At the r2SCAN+rVV10 level, Ba$_2$AgAuSb$_2$ in P$\bar{6}$m2, No. 187 shows a DOS at the Fermi level (SOC included) of 0.012 per eV per atom.

At the r²SCAN level, Li$_3$NpSn$_2$Se$_6$ in C2/m, No. 12 shows a DOS at the Fermi level (SOC included) of 0.31 per eV per atom.